Calculations on FeMnPtAu₅ [Pmm2, #25] with DFT (PBEsol) yield a magnetization M of 0.9 μ_B/atom.